DFT results

monoclinic nickel diphosphide in C2/c, under biaxial strain of +1.6% in the (100) plane, other dimensions fixed / DFT (LDA) (remark: doubtful: the k-points may have missed a band edge, or a crossing of bands) / hole mass (harmonic mean over directions): 0.268 m_e
Ru₂CaSrO₆ in P4/mmm, under 8 GPa pressure / DFT-PBEsol / volume: 11.3 Å³/atom
1T-NbSe2 in P-3m1 / DFT (LDA) / density of states within about 0.2 eV of the Fermi level: 0.638 states/eV per atom / mean Fermi velocity: 4.364 10⁵ m/s
Mn₂SrBaO₆ in P-6m2, AFM, alternating (0001) planes / DFT-PBE / volume: 13.3 Å³/atom
Ga₂YLuO₆ in P4/mmm / DFT-PBE / volume: 11.1 Å³/atom
TiZrS₃Se in P3m1, +2% [11-20] uniaxial strain, lateral dimensions fixed / DFT (LDA) / density of states within about 0.2 eV of the Fermi level: 0.193 states/eV per atom
HfCuSrO₄ in I4mm / MACE-MPA-0 (machine-learned potential) / formation energy: -2.52 eV/atom
BVO4 in I-4, at 2 GPa / MS2 (remark: doubtful) / hole mass (harmonic mean over directions): 3.150 m_e
Ga2AlBN4 in Pm / HSE06@PBE / computed smallest direct gap: 4.271 eV
YLaGeI₂, sheet / LDA (VWN) / electron effective mass: 0.24 m_e
MoW in Cmme, under 6 GPa pressure / DFT (LDA) / density of states within about 0.2 eV of the Fermi level: 0.559 states/eV per atom / mean Fermi velocity: 7.489 10⁵ m/s
Zn₄Se₃Te in Cm, uniaxial [010] strain of +2% / HSE06@PBE / computed smallest direct gap: 1.728 eV
Sc₂MgC₂ in P-6m2, -1% (0001) biaxial strain / revTPSS / volume: 15.5 Å³/atom
Mo₃WS₈ in Pmm2 / GW (G0W0 from PBE) / computed band gap: 1.28 eV
MoNiP₂ in P6₃/mmc / DFT-r2SCAN (remark: without LO-TO splitting) / highest zone-center phonon: 394 cm-1
Cd₂Rb₄CS₂ in P4/mmm, under 1.5 GPa pressure / DFT-PBEsol / density of states within about 0.2 eV of the Fermi level: 0.471 states/eV per atom
SiO2 in Ima2, +1% biaxial strain in the (001) plane / DFT-PBEsol / energy relative to the unstrained cell: 0.895 meV/atom / mean in-plane stress, positive in tension: 1.169 GPa
HfO2 in P42/nmc / PW91 / lowest optical phonon at the zone centre (negative if imaginary): 27.63 cm⁻¹
ZrWS₃Se in P3m1 / PET-OMAD-S (machine-learned potential) (remark: doubtful: it includes the strain energy of another functional's geometry) / formation energy: -0.96 eV/atom
TiZrBa₂O₆ in P4/mmm, uniaxial [001] strain of +1% / DFT-PBEsol (remark: doubtful) / hole mass (harmonic mean over directions): 1.257 m_e
WO3 in Pm-3m, +2% uniaxial strain along [001], other dimensions held / DFT-PBEsol (remark: without LO-TO splitting) / highest zone-center phonon: 573 cm-1
Mo₂SSe₃ in P-3m1 / PBE+D3(BJ) / volume: 19.1 Å³/atom
rorisite (CaFCl) in P4/nmm / PBE0@PBE / computed band gap: 8.20 eV
GaCr₂AuO₄ in C2/m / SevenNet-0 (machine-learned potential) (remark: not the ground state) / bulk modulus: 113 GPa